Ba4Ce3O9(O2) (P-1) by derived from HSE06, and from the study of self-trapping (r2SCAN, with the carrier's self-interaction removed), with any spin-orbit correction -> calculated energy gap, corrected for any spin-orbit coupling, minus the depth of the self-trapped hole (STH) state measured from the VBM 1.86 eV